Calculated properties

| Crystal | Space group | Method | Remark | ΔH_f [eV per atom] | experimental value |
|---|---|---|---|---|---|
| Cu3Mg3Sb4 | P-43m | r²SCAN+D3(BJ) | doubtful: it includes the strain energy of another functional's geometry | -0.03 | - |
| Co3NP | Cmcm | hybrid DFT (HSE06) | - | 0.10 | - |
| SbGaO3 | R3m | MACE-MPA-0 (machine-learned potential) | - | -1.64 | - |
| IrPt2AgAl4 | Pmmm | hybrid DFT (HSE06) | - | -0.82 | - |
| PtNb2Zr3 | Cmmm | DFT (r2SCAN) | - | -0.33 | - |
| OsBaN3 | Pmc21 | PET-OMat-S (machine-learned potential) | - | -0.26 | - |
| ordered IrI2.5Br0.5 | Cm | rev-vdW-DF2 | - | -0.42 | - |
| BiHfCa2O6 | P21/c | DFT-PBEsol | - | -2.62 | - |
| AgSbS2 | P4mm | DFT (r2SCAN) | - | -0.21 | AgSbS2 (phase not stated): formation enthalpy = -103 kJ/mol (298 K, EMF) |
| CaScAuSe3 | P21/m | PET-OMAD-S (machine-learned potential) | - | -1.37 | - |
| Hf3RhCo4Ir4 | P2/m | DFT (r2SCAN) | - | -0.54 | - |
| GaTi3C | Pm-3m | rSCAN | doubtful: it includes the strain energy of another functional's geometry | -0.73 | - |